DFT results

rev-vdW-DF2 run on the reaction Ti(CH3)Cp2* → TiCp2* + CH3* on Si-terminated C54-TiSi2(111) (remark: this method missed its lab check; no saddle, as the path falls straight to the products) finished: energy of the proposed path's top above the adsorbed reactant = 0.35 eV
rev-vdW-DF2 run on the reaction SiH3SiH2* → SiH3* + SiH2* on Si-terminated CoSi2(111) (remark: this method missed its lab check; a bond is so stretched that an adsorbate may be little more than its pieces; no saddle was found on the path) finished: energy of the proposed path's top above the adsorbed reactant = 0.05 eV
rev-vdW-DF2 run on reaction AlH2(Cp)* → AlH(Cp)* + H* on Al/Ni-terminated NiAl(110) (remark: this method missed its lab check; no saddle, as the path falls straight to the products) finished: energy of the proposed path's top above the adsorbed reactant = 0.04 eV, energy of the proposed path's top relative to the gas-phase reactant = -2.03 eV
rev-vdW-DF2 run on Al(CH3CH(CH2)CH3)(CH3)* → Al(CH3)* + CH3CH(CH2)CH3* on the Al-terminated γ-TiAl(110) surface (remark: this method missed its lab check; no saddle, as the path falls straight to the products) finished: energy of the proposed path's top above the adsorbed reactant = 0.04 eV
rev-vdW-DF2 run on ring ligand loss from adsorbed Ni(cyclo[CCHCHCHCH]) to give Ni* and cyclo[CCHCHCHCH]* on the Si termination of NiSi2(111) (remark: this method missed its lab check; no saddle was found on the path) finished: energy of the proposed path's top above the adsorbed reactant = 0.64 eV
r²SCAN+rVV10//rev-vdW-DF2 run on transfer of the cyclo-CCHCHCHCHCH ligand from the Ru adatom of Ru(cyclo-CCHCHCHCHCH)* to the Ru(10-15) surface (remark: the same calculation in rev-vdW-DF2 missed its lab check; no saddle, and the path may rise further) finished: energy of the proposed path's top above the adsorbed reactant = 0.36 eV
rev-vdW-DF2 run on *AlCl3 → *AlCl2 + *Cl on RuAl(100) (Al-terminated) (remark: this method missed its lab check; no saddle was found on the path) finished: energy of the proposed path's top above the adsorbed reactant = 0.57 eV, energy of the proposed path's top relative to the gas-phase reactant = -1.98 eV
optB88-vdW//rev-vdW-DF2 run on reaction Al(CH3CH(CH2)CH3)(Cp)* → Al(CH3CH(CH2)CH3)* + (Cp)* on Al-terminated θ-CuAl2(001) (remark: the same calculation in rev-vdW-DF2 missed its lab check; a bond is so stretched that an adsorbate may be little more than its pieces; the path may not begin at the reactant's pose; no saddle was found on the path) finished: energy of the proposed path's top above the adsorbed reactant = 0.00 eV
optB88-vdW//rev-vdW-DF2 run on formation of MoBr4* and NH3* from Mo(NH3)Br4* on the Mo/N-terminated (001) facet of β-phase Mo2N (remark: the same calculation in rev-vdW-DF2 missed its lab check; no saddle was found on the path) finished: energy of the proposed path's top above the adsorbed reactant = 1.21 eV
rev-vdW-DF2 run on bond scission of adsorbed SiH4 that gives SiH3* and H* on molybdenum (110) (remark: this method missed its lab check; it probably has a faster way to split; no saddle was found on the path) finished: energy of the proposed path's top above the adsorbed reactant = 0.00 eV, energy of the proposed path's top relative to the gas-phase reactant = -2.45 eV
RPBE//rev-vdW-DF2 run on surface reaction Al(CH3)2F_ads → Al(CH3)F_ads + CH3_ads over W(110) (remark: a bond is so stretched that an adsorbate may be little more than its pieces; no saddle, as the path falls straight to the products; the top lies below the separated reactants or products) finished: energy of the proposed path's top above the adsorbed reactant = -0.20 eV
r²SCAN+rVV10//rev-vdW-DF2 run on reaction Sc(Me-amd)(Cp)* → Sc(Cp)* + Me-amd* on Al/Sc-terminated Al3Sc(111), Me-amd: N,N'-dimethylacetamidinate (remark: the same calculation in rev-vdW-DF2 missed its lab check; no saddle, and the path may rise further) finished: energy of the proposed path's top above the adsorbed reactant = 0.62 eV
r²SCAN+rVV10//rev-vdW-DF2 run on reaction Ti(HN(CH3)2)Cp(NH)* → TiCp(NH)* + HN(CH3)2* on N/Ti-terminated TiN(100) (remark: the same calculation in rev-vdW-DF2 missed its lab check; no saddle, as the path falls straight to the products) finished: energy of the proposed path's top above the adsorbed reactant = 0.20 eV
rev-vdW-DF2 run on reaction Ir(MeCp)(cod)* → Ir(cyclo[CCH2CH2CHCHCH2CH2CH])(MeCp)* + H* on Ir(111), cod: 1,5-cyclooctadiene (remark: this method missed its lab check; no saddle was found on the path) finished: energy of the proposed path's top above the adsorbed reactant = 0.31 eV, energy of the proposed path's top relative to the gas-phase reactant = -0.98 eV
rev-vdW-DF2 run on C2* → 2 C* on the Pt(111) surface (remark: this method missed its lab check; no saddle, as the path falls straight to the products) finished: energy of the proposed path's top above the adsorbed reactant = 0.13 eV
r²SCAN+rVV10//rev-vdW-DF2 run on the reaction Rh(PF3)3* → Rh(PF3)2* + PF3* on Rh(111) (remark: the same calculation in rev-vdW-DF2 missed its lab check; a bond is so stretched that an adsorbate may be little more than its pieces; the path may not begin at the reactant's pose; no saddle, as the path falls straight to the products; the slab's lower magnetic state isn't used) finished: energy of the proposed path's top above the adsorbed reactant = 0.13 eV
RPBE//rev-vdW-DF2 run on *Al(CH3)2Br → *Al(CH3)Br + *CH3 on the Al-terminated (110) facet of Al3Ta (remark: no saddle was found on the path; the top lies below the separated reactants or products) finished: energy of the proposed path's top above the adsorbed reactant = -0.01 eV, energy of the proposed path's top relative to the gas-phase reactant = -0.65 eV
rev-vdW-DF2 run on reaction AlCpI2* → AlCpI* + I* on Al/Ir-terminated IrAl(110) (remark: this method missed its lab check; no saddle was found on the path) finished: energy of the proposed path's top above the adsorbed reactant = 0.25 eV, energy of the proposed path's top relative to the gas-phase reactant = -3.40 eV
RPBE//rev-vdW-DF2 run on *SiHBr2 → *SiHBr + *Br on NbSi2(10-12) (Si-terminated) (remark: no saddle, as the path falls straight to the products) finished: energy of the proposed path's top above the adsorbed reactant = 0.10 eV
optB88-vdW//rev-vdW-DF2 run on CoH(PF3)* → CoH* + PF3* on Co/Si-terminated CoSi(100) (remark: the same calculation in rev-vdW-DF2 missed its lab check; no saddle, as the path falls straight to the products) finished: energy of the proposed path's top above the adsorbed reactant = 0.04 eV
r²SCAN+rVV10//rev-vdW-DF2 run on Ta(NH2)Cl3* dissociation to Ta(NH2)Cl2* + Cl* over ε-TaN(10-11) with N termination (remark: the same calculation in rev-vdW-DF2 missed its lab check; no saddle was found on the path) finished: energy of the proposed path's top above the adsorbed reactant = 0.00 eV
optB88-vdW//rev-vdW-DF2 run on the reaction MoOBr3* → MoOBr2* + Br* on Si-terminated hexagonal MoSi2(10-11) (remark: the same calculation in rev-vdW-DF2 missed its lab check; the surface itself rearranges; no saddle, as the path falls straight to the products; the top lies below the separated reactants or products) finished: energy of the proposed path's top above the adsorbed reactant = -0.06 eV
rev-vdW-DF2 run on the reaction Ni(cyclo[CCHCHCHCH])(CH2CHCH2)* → Ni(CH2CHCH2)* + cyclo[CCHCHCHCH]* on Ni(111) (remark: this method missed its lab check; no saddle, and the path may rise further; the top lies below the separated reactants or products) finished: energy of the proposed path's top above the adsorbed reactant = 0.84 eV
r²SCAN+rVV10//rev-vdW-DF2 run on reaction Al(CH3CH(CH2)CH3)2* → Al(CH3CH(CH2)CH3)* + CH3CH(CH2)CH3* on Al-terminated Al3Ti(110) (remark: the same calculation in rev-vdW-DF2 missed its lab check; no saddle was found on the path; the top lies below the separated reactants or products) finished: energy of the proposed path's top above the adsorbed reactant = -0.02 eV
rev-vdW-DF2 run on elementary step CH3CHCH2* → CH2CHCH2* + H* on the Si-terminated (011) surface of PtSi (axes b < a < c) (remark: this method missed its lab check; no saddle, as the path falls straight to the products) finished: energy of the proposed path's top above the adsorbed reactant = 1.11 eV, energy of the proposed path's top relative to the gas-phase reactant = -0.62 eV
RPBE//rev-vdW-DF2 run on Hf(HCl)NCl2* formation from Hf(NH)Cl3* on Hf/N-terminated HfN(100) (remark: the program warned about an electronic state; probably too high; no saddle, and the path may rise further; the top lies below the separated reactants or products) finished: energy of the proposed path's top above the adsorbed reactant = 2.86 eV
RPBE//rev-vdW-DF2 run on elementary step SiF2N(CH3)2* → SiFN(CH3)2* + F* at the Ni/Si-terminated (111) surface of NiSi (remark: no saddle, as the path falls straight to the products) finished: energy of the proposed path's top above the adsorbed reactant = 0.54 eV